PBE predicts that ScAg2 (space group I4/mmm) (+1.5% uniaxial strain along [110], other dimensions held) has a mean distance to the closest neighbouring atom of 2.929 Å, a distance from silver to the closest atom in its first coordination shell of 2.929 Å and a first-shell Ag bond distance (max.) of 2.998 Å.
PET-MAD-S 1.6 (machine-learned potential) predicts that WNb4Si5 (space group No. 166) has a volume of 17 Å3/atom.